When the (010) surface plane of Ba2PdPt2 (space group Cmce) is calculated with DFT-r2SCAN, the ΔE_N* (functional used in this run) is 0.81 eV.
When the (111) surface of YOs2B2 (space group Fddd) is calculated with DFT-r2SCAN, the ΔE_N* (functional used in this run) is -1.33 eV.